DFT results

crystal & symmetry & functional & result \\
\hline
AgS2 & Cc & HSE06 & calculated minimum direct energy gap 2.61 eV; bandgap calculated with spin–orbit coupling (SOC) 2.59 eV \\
NbO$_5$P & P4/n & r²SCAN + SOC & VB spin splitting 0.00 meV; valence-band spin-splitting coefficient α 0.00 eV Å; spin-splitting energy ΔE (CB) 0.00 meV; conduction band spin splitting parameter α$_c$ 0.00 eV Å \\
Cs$_2$GeHgTe$_4$ & I-42m & r²SCAN+rVV10 & in-plane electron effective mass m*$_{ab}$ 0.36 m_e; electron effective mass along the c axis 0.39 m_e \\
CsHg2AlSe4 & I222 & r²SCAN+rVV10 & electron effective mass 0.27 m_e \\
chalcopyrite AlAs$_2$In & - & r²SCAN+rVV10 & magnitude of e²qQ/h at the Al site 1.00 MHz; frequency of the uppermost Al NQR line 0.300 MHz; V$_{zz}$ at the As nucleus -4.69 ×10²¹ V/m²; EFG asymmetry parameter η at the As site 0.71; magnitude of e²qQ/h at the As site 35.3 MHz; frequency of the uppermost As NQR line 19.1 MHz \\
C$_{21}$H$_{34}$O$_4$SSi & P1 & r²SCAN+rVV10 & density of states effective mass for electrons 9.7 m_e; effective density of states at the conduction band edge at 300 K 7.6e+20 per cm³; energy separation to the next conduction band 0.33 eV; hole effective mass m$_p$* 6.8 m_e; m*$_{DOS}$,h 8.1 m_e; VB effective density of states at 300 K 5.7e+20 per cm³ \\
Eu2GeS4 & P21 & r2SCAN & K$_0$ 38 GPa \\
orthorhombic perovskite CoNdO$_3$ & - & r²SCAN+U & μ$_{net}$ without 4f moments 0.00 μB per formula unit \\